the second transition state in the aqueous cleavage of the Si-O bond of SiF3-OPO(OH)2 (a cluster model of phosphosilicate glass) by HF2⁻ (3 further explicit waters, etchant at 1 mol/L, associative path; at this point: 2 H transfers) was studied in B3LYP-D4/C-PCM, where its Si(central)–O(leaving) bond length equals 1.659 angstrom and its magnitude of the imaginary frequency ν‡ equals 399 cm⁻¹.
Ti on the Mo site (Ti<sub>Mo</sub>) in 2H-molybdenum(IV) selenide was studied in DD-RSH-CAM (remark: this method missed its lab check on levels), where its zero-phonon transition energy for hole capture by the q = -2 defect equals 0.74 eV, its d<sub>FC</sub> (hole capture, initial charge state -2) equals 0.02 eV, its PL peak position for radiative hole capture by the -2 charge state equals 0.72 eV and its emission bandwidth at 300 K for hole capture by a center of charge -2 equals 0.07 eV.
The etch step *RuCl + *Cl → RuCl2(g) (the Ru is an adatom, and takes Cl from the terrace) on Ru(0001) with a terrace Cl density of 6.0 per nm² (1.01 nm² cell) was studied in rev-vdW-DF2//r2SCAN+rVV10 (remark: not checked against measurements; its electronic state is in doubt; the open-shell product is less sure), where its E<sub>a</sub>,overall (largest rise from any state to a later one, incl. desorption) equals 4.35 eV.
the gas-phase dissociative electron attachment e⁻ + Se(SMe)2 → Se(SMe)⁻ + SMe was studied in r2SCAN-D4//ωB97X-D3(BJ) (remark: not checked against measurements), where its thermochemical reaction threshold ΔE(0 K) equals 0.33 eV.
the gas-phase reaction HCl + Si(OCH3)(OSiH3)3 → Si(OH)(OSiH3)3 + CH3Cl (second reactant: a molecular model of a methoxy group; surface modeled: silica) was studied in r2SCAN-D4//ωB97X-D3(BJ) (remark: not checked against measurements), where its ΔH<sub>r</sub>(T = 298 K) equals -22.9 kJ mol⁻¹.
Within PBE0-D3(BJ) on r2SCAN+rVV10 geometries, the reaction Si-O + NH3 → Si-NH2 + H-O of one molecule with one Si-O bond in methyl-terminated OSG (SiCOH) with Me/Si ≈ 0.33 (Si<sub>30</sub>C<sub>10</sub>O<sub>55</sub>H<sub>30</sub> cell) (at one 1.63 Å bond picked for a low transition state, with the attacked Si bonded to 4 O, and the leaving O to 2 Si at an angle of 126° to the bond) (remark: barely checked against measurements; the glass is a bond-switching model; probably about 0.2 eV too low, to judge by coupled cluster on molecules) is found to have a transition-state energy relative to the gas-phase molecule and pristine glass of 0.56 eV and an activation energy relative to the molecule's lowest-energy state next to the bond of 0.98 eV.
Within B2GP-PLYP-D3(BJ)//ωB97X-D3(BJ), gaseous Sc(OMe) (name: methoxoscandium) (remark: spin-contaminated) is found to have a singlet-to-triplet electronic energy change of 0.45 eV.
Within ωB97M-V//ωB97X-D3(BJ), SiFBrI⁺ → SiBrI⁺ + F (gas phase) (remark: not checked against measurements) is found to have a fragmentation energy at 0 K of 5.88 eV.
gaseous SiCl(NHMe) (name: chloro(methylamido)silicon) was studied in ωB97M-V without VV10//ωB97X-D3(BJ), where its net dipole moment equals 2.90 D.
Within transition-state theory on rev-vdW-DF2//r2SCAN+rVV10, the reaction N-H* + HfCl4 → N-HfCl3* + HCl at a full inhibitor layer of CF3COOH (bound by CF3COOH + NH2* → C2O2F3* + NH3; 3.4 per nm²) on amorphous Si3N4 with 4.3 NH2 and 4.3 NH per nm² (1.16 nm² cell, gas at 10 Pa) (remark: not checked against measurements; from a constrained structure, not a true saddle; its edge-sharing tetrahedra may be unusually reactive; one patch of a glass that a learned potential made; the slab has a lower form; with estimated vibrations) is found to have a log10 of the net rate per site in s⁻¹ at 150 °C, ignoring competing reactions of -9.0, a log10 of the net rate per site in s⁻¹ at 250 °C, ignoring competing reactions of -7.7 and a log10 of the net rate per site in s⁻¹ at 350 °C, ignoring competing reactions of -6.7.
an isolated pair of neutral Ni and Y atoms (lowest electronic state found) was studied in scalar-relativistic r2SCAN, where its energy of the next electron configuration found above the lowest at 1.5 Å separation equals 0.04 eV, its energy of the next electron configuration found above the lowest at 1.6 Å separation equals 0.19 eV, its energy of the next electron configuration found above the lowest at 1.8 Å separation equals 0.48 eV and its energy of the next electron configuration found above the lowest at 2 Å separation equals 0.72 eV.
Within a collision-limit estimate on ωB97M-V//PBE0-D3(BJ), the gas-phase reaction InBr3(OMe2) → InBr3 + Me2O (remark: not checked against measurements) is found to have a log₁₀ of the upper-bound high-pressure-limit rate coefficient in s⁻¹ at 200 °C of 7.5, a log₁₀ of the upper-bound high-pressure-limit rate coefficient in s⁻¹ at 300 °C of 9.3 and a log₁₀ of the upper-bound high-pressure-limit rate coefficient in s⁻¹ at 400 °C of 10.6.